Calculated properties

BaSrBi4O12 (space group C2/m), -0.8% (001) biaxial strain by GGA-PBEsol (remark: doubtful) → hole effective mass mh* harmonically averaged over directions 3.905 m_0
SnGe4S3Te2 (space group R3m) by TPSS → hole effective mass mh* harmonically averaged over directions 0.395 m_0
AlVO4 (space group Cmcm) by mBJ (remark: doubtful) → hole effective mass mh* harmonically averaged over directions 1.786 m_0
K2TeCl4Br2 (space group I4/mmm) by r²SCAN → hole effective mass mh* harmonically averaged over directions 1.323 m_0
La3Au3Sb4 (space group I-43d) by r²SCAN → hole effective mass mh* harmonically averaged over directions 0.606 m_0
ScHOSe (space group P21/m), on the lattice of LuHOSe by GGA-PBEsol → hole effective mass mh* harmonically averaged over directions 0.678 m_0, G_VRH 24.87 GPa, Hill-averaged Young's modulus 63.41 GPa, ν (Hill average) 0.275, longitudinal wave speed cL in a polycrystal 4.603 km/s
H4MnAs3NS6 (space group R3), +0.75% (0001) biaxial strain by GGA-PBEsol → hole effective mass mh* harmonically averaged over directions 1.283 m_0, largest atomic spin magnetic moment 4.175 μB, strain energy Es 0.441 meV atom⁻¹, average in-plane stress (σxx + σyy)/2 (tensile > 0) 0.558 GPa
C2H12B2N2 (space group P21/c) by rVV10 → hole effective mass mh* harmonically averaged over directions 1.989 m_0